Calculated properties

Q: What does DFT (r2SCAN) give for AlBCu₂Se₄ (I4̄)?
A: The CBM effective mass is 0.16 m_0.

Task: estimate the DFT (PBEsol) result for Sr2Pt3Zn (R-3m).
Answer: N(E) within ~0.4 eV of E_F 0.345 states/eV per atom and highest Γ-point phonon frequency of the simulation cell 206.7 cm-1

Task: estimate the hybrid DFT (HSE06) result for Al₃InZn (Cm).
Answer: mean atomic volume 19.6 Å³ per atom

Q: What does hybrid DFT (HSE06) give for LiRhSnZr (F4̄3m)?
A: The computed minimum direct band gap is 2.348 eV.

Task: estimate the DFT (r2SCAN) result for O₃TiV (R3c) (remark: not the ground state).
Answer: density 4.717 g/cc, mean nearest-neighbor separation 1.938 Å, cell length a 5.037 Å, lattice parameter c 14.12 Å, average distance from V to its 6 nearest neighbors 2.066 Å and average distance from Ti to its 6 nearest neighbors 2.020 Å

Q: What does WC give for Al₃As₅In₃P (P3m1) (remark: doubtful: it includes the strain energy of another functional's geometry)?
A: The formation energy per atom is -0.33 eV per atom.

Task: estimate the DFT (r2SCAN) result for Cs2NaAsBr5Cl (I4mm).
Answer: CBM effective mass 0.45 m_0

Q: What does DFT-LDA give for AuMgPdY (F4̄3m) (remark: doubtful: it includes the strain energy of another functional's geometry)?
A: The formation energy per atom is -0.77 eV per atom.

Task: estimate the DFT (r2SCAN) result for ordered Mg₀.₅Zn₀.₅KF₃ (Fm3̄m) (lattice fixed to that of MgZnTl₂F₆).
Answer: softest optical mode frequency at q = 0 (negative if unstable) 84.66 cm-1, mean high-frequency relative permittivity 2.099, long-wavelength refractive index n_∞ averaged over polarisation directions 1.449 and optical birefringence (extraordinary minus ordinary) 0.000

Task: estimate the SevenNet-l3i5 (machine-learned potential) result for MoNiRu₂ (P6̄m2).
Answer: K_0 244 GPa

Task: estimate the DFT (r2SCAN) result for I₆SnZr (R3̄).
Answer: formation energy per atom -1.02 eV per atom

Task: estimate the MACE-MPA-0 (machine-learned potential) result for thortveitite-type cobalt pyrophosphate.
Answer: softest optical mode frequency at q = 0 (negative if unstable) 65.64 cm-1

Q: What does hybrid DFT (HSE06) give for WTe₂ (tungsten ditelluride) (R3m) (under biaxial strain of +1.5% in the (0001) plane)?
A: The computed minimum direct band gap is 1.269 eV.

Q: What does HSE12 give for NiRhV₆ (Pm3̄)?
A: The computed energy gap is 0.00 eV.

Q: What does r²SCAN+D3(BJ) give for Pt₃S₈Ti (P3̄m1)?
A: The formation energy per atom is -0.78 eV per atom.

Q: What does hybrid DFT (HSE06) give for PdPtZnZr (Imm2)?
A: The N(E) within ~0.2 eV of E_F is 0.475 states/eV per atom and the mean magnitude of the group velocity on the Fermi surface is 6.178 10⁵ m/s.